Compound & Case & Functional & Remark & Ga 2p core-level binding energy shift relative to the Ga average in the defect-free film [eV] \\
\hline
non-crystalline InGaZnO$_4$ formed by cooling at 270 kelvin per picosecond & Ga atom (neighbours O at 1.83, 1.85 and 1.86 Å; H at 1.64 Å; nearest metal Zn at 2.83 Å; 1.64 Å from the defect) at an O vacancy holding two H (charge 0; as two H on metals; the missing O was bonded to 2 In, 1 Ga and 1 Zn; nearest metals Ga at 1.8 Å, In at 2.2 Å, In at 2.3 Å, Zn at 2.3 Å and In at 3.6 Å) & HSE06 ΔSCF on r2SCAN geometries & not checked against measurements; a learned potential made the glass & 0.06 \\